Simulation summary

Crystal; Symmetry; System; Method; Remark; Result
GaAs:Be (F-43m, N_Be = 6.9×10²⁰ cm⁻³, 3.12% of Ga sites); -; periodically repeated neutral dopants, lattice constants fixed at the undoped r2SCAN values, no SOC; TASK on r2SCAN geometries; not checked against measurements; "energy of the L valley above the CBM (undoped) 0.337 eV; change with doping in the height of the L valley above the conduction band edge -0.018 eV"
cubic dysprosium sesquioxide; -; boron on the oxygen site; G₀W₀@r2SCAN + r2SCAN relaxation energies; "a charge may not be stable; the host's gap may be too narrow; not converged with the cell's size; not checked against measurements; 4f levels left out"; "(−/2−) charge transition level above the VBM 5.56 eV; (2−/3−) charge transition level above the VBM 5.56 eV"
2H-tungsten(IV) sulfide; -; cerium on the tungsten site, using elemental reference phases for the atomic chemical potentials; r2SCAN+rVV10 with HSE06 band edges; not checked against measurements; "defect formation enthalpy with the Fermi energy at midgap 0.37 eV; stable charge state q at midgap E_F -1 e"
gas-phase reaction Ru(EtCp)(dmpd) + Si(OH)4 → Ru(OSi(OH)3)(EtCp) + Hdmpd; -; "second reactant: a molecular model of a silanol, in a model with no Si-H; surface modeled: silica; Hdmpd: 2,4-dimethyl-1,3-pentadiene, dmpd: 2,4-dimethylpentadienyl"; transition-state theory with Eckart tunneling on r2SCAN-D4//ωB97X-D3(BJ); "not checked against measurements; part of the path wasn't followed, so the barrier may be higher"; "log10 k at 100 °C (high-pressure limit, k in cm³ molecule⁻¹ s⁻¹) -27.8; log10 k at 200 °C (high-pressure limit, k in cm³ molecule⁻¹ s⁻¹) -23.5; log10 k at 300 °C (high-pressure limit, k in cm³ molecule⁻¹ s⁻¹) -20.9; log10 k at 400 °C (high-pressure limit, k in cm³ molecule⁻¹ s⁻¹) -19.7"
amorphous In-Ga-Zn-O (In:Ga:Zn = 1:1:4); -; "Zn atom (bonded to 4 O; 2.73 Å from the defect) at interstitial H (charge +1; as a hydroxyl; nearest metals Zn at 2.4 Å, Ga at 2.5 Å, Zn at 2.7 Å, Zn at 2.7 Å and Zn at 2.7 Å)"; HSE06 on r2SCAN geometries; "such values missed their lab check; a learned potential made the glass; includes a lasting rearrangement of the glass"; C_Q(⁶⁷Zn) 27.6 MHz
iridium; Fm3̄m, no. 225; random distribution of interstitial hydrogen, 5.8 defects per 100 lattice sites; r2SCAN on PBEsol geometries; -; "approximate relative contribution of iridium to the PDOS at E_F 100 %; approximate relative contribution of hydrogen to the PDOS at E_F 0.0 %"
CCC adsorbed on Al-terminated Al3Ta(110); -; -; rev-vdW-DF2; this method missed its lab check; energy of formation from CH₄(g) and H₂(g) 4.41 eV
two-atom system of uncharged V and Hg in free space; -; lowest-energy state found, with respect to the isolated atoms; scalar-relativistic MP2; not checked against measurements; "V(r = 1 Å) 170.7 eV; V(r = 1.1 Å) 110.3 eV; V(r = 1.2 Å) 72.49 eV; V(r = 1.3 Å) 48.47 eV; V(r = 1.4 Å) 32.54 eV; V(r = 1.5 Å) 22.28 eV"
balanced reaction Mo(CH₂CHCHCH₂)₃(g) + 12 H₂O₂(g) ⟶ Mo(s) + 21 H₂(g) + 12 CO₂(g); -; -; rev-vdW-DF2; this method missed its lab check, putting depositions too far uphill; "E_elec(products) − E_elec(reactants) -31.41 eV; reaction free energy at 200 °C with each gas at 1 bar -46.65 eV; reaction free energy at 300 °C with each gas at 1 bar -49.01 eV; reaction free energy at 400 °C with each gas at 1 bar -51.40 eV"
a-InGaO (In:Ga = 3:1); -; "Ga atom (neighbours O at 1.87, 1.89 and 1.89 Å; H at 1.53 Å; nearest metal In at 3.00 Å; 1.53 Å from the defect) at interstitial H (charge -1; as H on metal; nearest metals Ga at 1.5 Å, In at 2.3 Å, In at 2.5 Å, In at 3.3 Å and Ga at 3.4 Å)"; HSE06 ΔSCF on r2SCAN geometries; "not checked against measurements; a learned potential made the glass; usually not the lowest form at this charge; includes a lasting rearrangement of the glass; without the cell's charged background, about 0.2 eV higher per unit of positive charge"; Ga 2p core-level shift (CLS) from the mean Ga binding energy in the pristine film -0.41 eV
amorphous In-Ga-Zn-O (In:Ga:Zn = 3:1:1); -; "O atom (bonded to 2 In and 2 Zn; 2.86 Å from the defect) at an O vacancy holding one H (charge -1; as H on metal; the missing O was bonded to 2 In and 1 Zn; nearest metals In at 1.6 Å, In at 2.1 Å, In at 2.2 Å, Zn at 2.6 Å and Zn at 3.1 Å)"; DFT (r2SCAN); "such values missed their lab check; a learned potential made the glass; it may ionize in a larger cell; metals trap two of the electrons, and in HSE06 such forms are almost never as stable as charge +1"; "¹⁷O C_Q -2.41 MHz; asymmetry parameter η of the electric field gradient tensor 0.62"
zinc-blende boron nitride; -; pair made of interstitial hydrogen and carbon on the nitrogen site, charge 0, atom: B with 1 C at 1.56 Å and 3 N at 1.56 to 1.57 Å, 1.6 Å from the defect; DFT (r2SCAN); -; "net Bader charge on B in the ground state 2.12 e; defect-induced change in the Bader charge on boron -0.07 e"
a-InZnO (In:Zn = 2:1); -; "H atom (neighbours Zn at 1.72 Å (which has 3 O), In at 1.82 Å (4 O); nearest O at 2.47 and 2.65 Å) at interstitial H (charge -1; as H on metal; nearest metals Zn at 1.7 Å, In at 1.8 Å, Zn at 3.0 Å, In at 3.2 Å and In at 3.3 Å)"; DFT (r2SCAN); "such values missed their lab check, which had only other elements; a learned potential made the glass; usually not the lowest form at this charge"; "quadrupolar coupling C_Q(²H) 0.075 MHz; asymmetry parameter η of the electric field gradient tensor 0.19"
substitutional Cl at the O site in low-density amorphous InGaZnO₄ (ρ = 5.24 g/cm³); -; in place of an O atom that had two Ga neighbors at 1.81 and 1.86 Å and one Zn neighbor at 2.00 Å; hybrid DFT (HSE06); "a learned potential made the glass; not checked against measurements; one site in one model; the ion has left its site, so it's more like an interstitial near a neutral vacancy"; (+/−) charge transition level below the CBM -0.52 eV
monoclinic zirconium(IV) oxide; P2₁/c, no. 14; platinum on the zirconium site, lowest-energy configuration for each charge state; DD-r2SCAN; "the supercell may bias an open shell's anisotropy; not checked against measurements"; "lowest eigenvalue of the elastic dipole tensor in charge state +1, with the Fermi level at the VBM (positive for lattice expansion) -9.8 eV; middle principal elastic dipole moment at charge +1, Fermi level at VBM (sign convention: positive expands the crystal) -1.1 eV; largest elastic dipole eigenvalue at charge +1, Fermi energy at the valence-band maximum (positive if the lattice expands) 8.8 eV"
two-atom system of uncharged In and Te in free space; -; pair potential normalized to the Coulomb repulsion of the bare nuclei, lowest electronic state obtained; scalar-relativistic r2SCAN; not checked against measurements; "Coulomb screening function at an internuclear distance of 0.35 Å 0.0895; Coulomb screening function at an internuclear distance of 0.4 Å 0.0713; Coulomb screening function at an internuclear distance of 0.45 Å 0.0583; Coulomb screening function at an internuclear distance of 0.5 Å 0.0481; Coulomb screening function at an internuclear distance of 0.6 Å 0.0328; Coulomb screening function at an internuclear distance of 0.7 Å 0.0223"
La-substituted m-phase Hf₀.₅Zr₀.₅O₂ (P21/c) with a La cation fraction of 6.25% and a compensating O-vacancy fraction of 1.56%; -; in-plane lattice fixed to the polar phase's (001) plane at 0% biaxial strain, most stable orientation of this phase, one Hf₁₅Zr₁₅La₂O₆₃ special quasirandom structure; DFT (r2SCAN); not checked against measurements; total energy relative to the ferroelectric orthorhombic (Pca2_1) film -20.3 meV per formula unit
O-segregated Mo(110)/3C-SiC(111) coincidence interface, Si-terminated; -; A = 0.84 nm² per solute, coincidence lattice of 6:5 surface meshes, azimuthal rotation 19.5°, SiC strained by 2.3% and 0.2%; DFT (PBEsol); "the same calculation in r2SCAN missed its lab check; an idealized interface, with no sites tried inside the SiC; includes a transfer of charge that parted faces wouldn't have"; free-surface minus interface segregation energy per solute atom (Rice-Wang, negative = embrittling), with the solute on the SiC fracture surface -1.81 eV
one O dopant at a first-layer Ta lattice site of the Ta(110) slab; -; oxygen relaxes away from the ideal site; rev-vdW-DF2; "this method missed its lab check on pure metals; metastable, as the impurity lies lower away from the site"; "incorporation energy of O in place of Ta (vs. gaseous H₂O less H₂ for O, crystalline Ta for the removed atom) -1.29 eV; energy of segregation from the corresponding site 4.6 Å deep to this site (negative if favorable) -1.70 eV"
substitutional P at the Ta site 3.3 Å below the Si-terminated TaSi₂(101̄2) surface; -; phosphorus relaxes away from the ideal site; rev-vdW-DF2; "this method missed its lab check on pure metals; metastable, as a structure with a displaced host atom lies lower; reference state: metastable, as a structure with a displaced host atom lies lower"; energy of segregation from the corresponding site 4.2 Å deep to this site (negative if favorable) -0.48 eV
reaction Al(C2H5)(Cp)* → Al(C2H5)* + (Cp)* on Al/Ir-terminated IrAl(110); -; -; rev-vdW-DF2; the barrier may be too low, as DFT didn't follow the whole path; "Al-C bond length in the transition state (breaking bond) 4.60 Å; magnitude of the imaginary frequency at the transition state in the rigid-slab approximation 20 cm⁻¹; q_Bader(ads) at the TS 0.15 e; ΔZPE‡ (forward) -0.02 eV"
(2×2)-O_hcp/Ru(0001) at θ_O = 0.25; -; "C atom (in C2H5; bonded to 2 H and C, and to 2 Ru of the surface) of the adsorbed product of the step ZnEt2 → ZnEt* + Et*, areal coverage of 0.99 per square nanometer"; r2SCAN ΔSCF on r2SCAN+rVV10 geometries; "not checked against measurements; the product may have lower forms"; "ΔBE (C 1s, adsorbate-free surface WF added) vs. C bonded to 3 H and C in DEZn gas -1.38 eV; initial-state part of the C 1s shift (relative to C bonded to 3 H and C in gaseous ZnEt2, after adding the adsorbate-free surface's work function) 2.19 eV; final-state (screening) part of the C 1s shift (relative to C bonded to 3 H and C in gaseous ZnEt2, after adding the adsorbate-free surface's work function) -3.57 eV"
gas-phase reaction Ag(hfac)(NMe3) → Ag(hfac) + NMe3; -; hfac: hexafluoroacetylacetonato; CCSD(T)//PBE0-D3(BJ); not checked against measurements; bond dissociation enthalpy at 298 K 124.4 kJ mol⁻¹
bare Si0.5Ge0.5(100), with buckled dimers (p(2×2)); -; C atom (bonded to 2 C and O) of intact adsorbed hexafluoroacetylacetone (enol), coverage 0.82 per nm²; HSE06 ΔSCF on r2SCAN+rVV10 geometries; "not checked against measurements; one random arrangement of the alloy; less sure, as electrons probably drifted into a level that the hole pulls down"; chemical shift in C 1s binding energy against C bonded to O and 2 C in gaseous 1,1,1,5,5,5-hexafluoro-2,4-pentanedione (bonds of 1.23, 1.43 and 1.54 Å to heavy atoms) -3.12 eV